First-principles data

Calculations on the 180-degree domain wall lying in (010) in ferroelectric Pca21 HfO2 (with the tetragonal pattern reversed and the polar layers shifted by half a cell, at +2% biaxial strain across the polar axis) with LDA on r2SCAN+rVV10 geometries (remark: not checked against measurements; the path didn't fully converge) yield an Eb for whole-wall migration by one step, oxygen staying within its cation tetrahedron of 328.8 mJ/m².

Calculations on Pd5Al3 in Pbam with rev-vdW-DF2 yield an ω_max (no LO–TO splitting) of 336 cm⁻¹, a ZPE of 0.033 eV atom⁻¹ and a S_vib at 298 K per mole of formula units of 263.7 J/(mol K).

With HSE06-D3//r2SCAN+rVV10, we obtain for clean InP(110) with adsorbed C2H6 (coverage 0.68 per nm², intact) (remark: the same calculation in r2SCAN+rVV10 missed its lab check) an adsorbate binding energy Eb (more negative = stronger binding) of -0.37 eV.

Calculations on a fully strained (unrelaxed in-plane) epitaxial Ag layer on Pd(110) (3 monolayers) with r2SCAN+rVV10 (remark: the program warned about an electronic state; the slab's magnetism may be an artefact) yield an E_vac − EF of 4.23 eV, a minimum first-layer–substrate Pd distance of 2.78 Å, a mean Bader charge per first-layer atom of 0.08 e, a magnitude of the Hirshfeld spin moment per top-layer atom of 0.00 Bohr magnetons and a surface-layer d-band centre with respect to the Fermi level of -4.33 eV.

Calculations on an interstitial H atom near the interface of a Si3N4 layer on Si(001) (7.2 Å into the Si from interface 1, bonded to 2 Si at charge +1, bonded to 1 Si at charge -1) with r²SCAN (remark: one site in one model; a metastable level in HSE06; the same calculation in HSE06 missed its lab check) yield an energy of the +1/0 charge transition level above the valence-band maximum of silicon of 0.63 eV and an energy of the 0/-1 charge transition level above the valence-band maximum of silicon of 0.49 eV.

Calculations on wurtzite Al0.75Sc0.25N with In on 12.5% of the cation sites (stress-free, one quasi-random Al30Sc12In6N48 cell) with DFT-LDA (remark: the same calculation in r2SCAN+rVV10 missed its lab check) yield an εxx^∞ (x ⊥ c) of 5.42 and an ε∞ parallel to c of 5.70.

Calculations on a vacancy–H defect pair (V_O–H_i) in wurtzite beryllium oxide in P63mc, no. 186 (charge -1, atom: Be with 1 H at 1.36 Å and 3 O at 1.70 to 1.81 Å, 1.4 Å from the defect) with r²SCAN yield a ground-state partial charge on beryllium from Bader analysis of 1.67 e and a defect-induced change in the Bader charge on beryllium of -0.05 e.

Calculations on Hg incorporated on the Ga sublattice (HgGa) in beta-gallium oxide in C2/m, no. 12 (in its lowest form at each charge) with HSE (remark: the supercell may bias an open shell's anisotropy; not checked against measurements) yield a (0/-1) charge transition level above the VBM at -1.5% hydrostatic volume change of 1.662 eV, a (0/-1) charge transition level above the VBM at +1.5% hydrostatic volume change of 1.572 eV, a CTL (0/-1) referenced to the valence band edge, -2% in-plane biaxial strain on (001) of 1.725 eV, a CTL (0/-1) referenced to the valence band edge, +2% in-plane biaxial strain on (001) of 1.398 eV, a (0/-1) charge transition level above the VBM at -1% strain under uniaxial stress along [100] of 1.651 eV and a (0/-1) charge transition level above the VBM at +1% strain under uniaxial stress along [100] of 1.581 eV.

Calculations on gaseous SiMe2F (name: fluorodimethylsilicon) with B2GP-PLYP-D3(BJ)//ωB97X-D3(BJ) (remark: not checked against measurements) yield an IE_v of 7.93 eV, an IP_ad of 6.72 eV, an electron affinity (vertical) of 0.45 eV and a vertical photodetachment energy of the anion of 1.63 eV.

With ωB97M-V//ωB97X-D3(BJ), we obtain for the polar dissociation of an isolated HfF4(OH2) molecule to HfF3(OH2)⁺ and F⁻ by electron impact (remark: not checked against measurements) a minimum energy thermochemically required for the reaction at 0 K of 9.79 eV.

With HSE06 on r2SCAN geometries, we obtain for an O atom (bonded to 2 In, 1 Ga and 1 Zn; 3.78 Å from the defect) at interstitial H (charge -1; as a hydroxyl; nearest metals Zn at 2.4 Å, Zn at 2.4 Å, Zn at 2.5 Å, Zn at 2.5 Å and Ga at 2.6 Å) in InGaZnO4 (amorphous, low density, 4.75 g/cm³) (remark: such values missed their lab check; a learned potential made the glass; it may ionize in a larger cell; metals trap two of the electrons, and in HSE06 such forms are almost never as stable as charge +1; the sign means little, as η is near 1) a nuclear quadrupole coupling constant C_Q of ¹⁷O of 4.02 MHz.

Calculations on a Si atom (bonded to C and 3 Cl) of gaseous trichloro(propyl)silane (Si(nPr)Cl3) (isolated molecule) with PBEsol ΔSCF on r2SCAN+rVV10 geometries yield a Si 2p3/2 binding energy (referenced to the vacuum level, calibrated to one measured line) of 108.76 eV and a silicon 2p3/2 core-electron binding energy shift (ΔCEBE) from Si bonded to 4 H in gaseous SiH4 of 1.66 eV.

With r2SCAN+rVV10, we obtain for the reaction Hf(NMe2)4 → C8H23HfN4* + H* (by C-H scission; Hf(NMe2)4 = tetrakis(dimethylamido)hafnium) at a full inhibitor layer of aniline (bound by aniline → C6H6N* + ½ H2; 4.3 per nm²) on bare NiAl(110) (0.92 nm² cell) (remark: not checked against measurements; a higher saddle may lie on the way; an unconfirmed saddle; the inhibitors move aside, over an unknown barrier) a saddle-point energy relative to the isolated reactants of 2.30 eV, an activation barrier from the adsorbed state of 3.07 eV and a change in transition-state energy on inhibition, inhibited minus uninhibited, most favourable site on each surface of 3.79 eV.

With ωB97M-V//r2SCAN+rVV10, we obtain for Hf(NMe2)4 adsorbed on bare monoclinic ZrO2(-111) (coverage 0.75 per nm², intact) (remark: not checked against measurements) an adsorbate binding energy Eb (more negative = stronger binding) of -4.11 eV.

With LC-ωPBE-D3(BJ)/SMD//B3LYP-D4, we obtain for the attack of HF2⁻ on Si(CH2SiH3)2(OH)-CH2SiH3 (a cluster representing SiC or SiCO) with Si–C cleavage in water (3 further explicit waters, etchant at 1 mol/L, associative path) (remark: this method missed its lab check) an effective activation Gibbs energy at 25 °C (maximum rise above the lowest preceding minimum, reactants included) of 172.2 kJ mol⁻¹ and a log10(k_Eyring/s⁻¹) per bond at 25 °C with 1 mol/L etchant of -17.4.

Calculations on perovskite CaTiO3 with 3 Ti replaced by Zr in a supercell of 8 formula units (one quasi-random cell, stress-free) with r2SCAN+rVV10 (remark: not checked against measurements) yield an energy with respect to 0.625 CaTiO3 + 0.375 CaZrO3 in their perovskite phases of 78.4 meV per formula unit.

With GGA-PBEsol, we obtain for an isolated 1.81 nm thick (111) slab of platinum (Pt) in Fm-3m, no. 225 (8 atomic layers) (remark: not checked against measurements) an excess energy with respect to bulk at 0 K of 0.192 eV atom⁻¹ and an excess energy per unit nominal surface area at 0 K of 1.85 J/m^2.

With ωB97M-V/SMD//B3LYP-D4 with 12 explicit outer waters plus a DLPNO-CCSD(T) correction found without them, we obtain for the ionization of aqueous C2H7NO to C2H6NO⁻ and H⁺ (ligand, in any protonation state: ethanolamine) (remark: the method's mean absolute error on like measurements is 1.0 log units) an acidity constant pK_a at 25 °C of 14.7.

Calculations on interstitial Ge in C in Fd-3m (in the lowest form on its migration path) with HSE (remark: the same calculation in r2SCAN missed its lab check) yield a lowest eigenvalue of the elastic dipole tensor in charge state 0 (positive for lattice expansion) of 43.4 eV, an intermediate eigenvalue of the elastic dipole tensor in charge state 0 (positive for lattice expansion) of 48.6 eV and a largest principal value of the elastic dipole tensor in charge state 0 (positive for lattice expansion) of 93.7 eV.

With PBEsol on HSE06 geometries, we obtain for interstitial Sc in diamond cubic Si in Fd-3m (charge +2, spin 1/2, about C3v symmetry, nucleus: Si with 4 Si at 2.35 to 2.36 Å, 4.55 Å from the atom with the most spin, mean of 3 alike) (remark: rough, as it's sensitive to the k-mesh; the isotropic part lacks core polarization) an isotropic hyperfine interaction with the ²⁹Si nucleus of -11.8 MHz and a ²⁹Si anisotropic hyperfine parameter b (with A∥ = a + 2b) of -0.18 MHz.

Calculations on an Ag interstitial (Ag_i) in α-alumina (in the lowest form on its migration path) with r²SCAN (remark: a rival form or path lies close; not checked against measurements) yield a lowest principal value of the force dipole tensor at defect charge q = +1, Fermi level at the top of the valence band (positive when it dilates the crystal) of 26.9 eV, a middle eigenvalue of the elastic dipole tensor, charge state +1, EF at the valence band maximum (positive for lattice expansion) of 30.8 eV and a maximum principal elastic dipole, charge +1, EF − E_VBM = 0 (positive for expansion) of 49.6 eV.

Calculations on the gas-phase dissociative electron attachment e⁻ + 2-C4F6 → CF3CCCF2⁻ + F (parent molecule: hexafluoro-2-butyne) with B2GP-PLYP-D3(BJ)//ωB97X-D3(BJ) (remark: not checked against measurements) yield a minimum energy thermochemically required for the reaction at 0 K of 2.70 eV.

With r2SCAN-D4//ωB97X-D3(BJ), we obtain for the gas-phase dissociative electron attachment e⁻ + NEt → CH3CHN + H⁻ (parent molecule: ethylnitrene) (remark: not checked against measurements) a minimum energy thermochemically required for the reaction at 0 K of 0.64 eV.

Calculations on gaseous GaH(NMe2)2 (name: bis(dimethylamido)hydridogallium) with ωB97M-V without VV10//ωB97X-D3(BJ) yield a permanent dipole moment (PDM) of 0.48 D.

Calculations on heavily doped InGaZnO4 (R3m) in which 1.4×10²¹ hafnium atoms per cm³ replace 11.1% of the zinc atoms (crystal with Ga and Zn in separate layers, periodic array of neutral dopants, at the undoped r2SCAN lattice, no spin-orbit coupling) with r²SCAN (remark: not checked against measurements) yield an εF − εc for the undoped host with a jellium background at matched electron concentration of 1.888 eV.

Calculations on zinc blende AlN co-doped with 4.17% Ca and 4.17% Zr on the cation sites (stress-free, one quasi-random Al44Ca2Zr2N48 cell) with DFT-LDA (remark: not checked against measurements) yield an a of 4.400 Å.

Calculations on CH3CH2CH2 on the Al-terminated (100) surface of RuAl with rev-vdW-DF2 (remark: this method missed its lab check) yield a ΔE_form (ref. CH4(g) and H2(g)) of 1.32 eV.

With r2SCAN+rVV10//rev-vdW-DF2, we obtain for the reaction Rh(CH2CCH2)* → Rh* + CH2CCH2* on Si-terminated MnP-type RhSi(011) (axes b < a < c) (remark: this method puts whole depositions too far uphill) a reaction energy relative to isolated adsorbed species, without coadsorbate interactions of 0.58 eV.

Calculations on an O atom (bonded to 4 In; 3.21 Å from the defect) at interstitial H (charge -1; as a hydroxyl; nearest metals In at 2.4 Å, In at 2.5 Å, In at 2.6 Å, In at 2.8 Å and In at 3.1 Å) in In2O3 in the amorphous state with r²SCAN (remark: such values missed their lab check; a learned potential made the glass; the structure isn't a minimum in HSE06; metals trap two of the electrons, and in HSE06 such forms are almost never as stable as charge +1; includes a lasting rearrangement of the glass) yield a nuclear quadrupole coupling constant C_Q of ¹⁷O of -1.53 MHz and an EFG tensor asymmetry of 0.55.

With GGA-PBEsol, we obtain for the band of the symmetric Si-N stretch of NH bonded to two Si (one mode per cell) on a-Si2N2O with NH2, OH and NH surface densities of 1.7, 3.4 and 3.4 nm⁻² (1.2 nm² cell) (remark: such values missed their lab check in r2SCAN+rVV10; one small patch, and a learned potential made the glass; less sure, as it couples to atoms that were held) a harmonic wavenumber of 785 cm⁻¹.

Calculations on a single Ir adatom on Ir(111) with a quarter monolayer of Cl with GGA-PBEsol (remark: the same calculation in r2SCAN+rVV10 missed its lab check on metal adatoms; a lower site may have been missed; the added element's arrangement is assumed; one such structure, met by chance) yield an adsorption energy referenced to the free atom, for the incorporated or reconstructed state of -7.121 eV.

Calculations on Cu on the Si site at the Σ11 (113)[1-10] symmetric tilt grain boundary in fluorite NiSi2 (one solute atom per 0.72 nm²) with r²SCAN (remark: not checked against measurements; the solute relaxes over 1 Å off that site) yield a solute binding energy at the most stable site relative to a substitutional site in bulk NiSi2, negative if bound of 0.32 eV.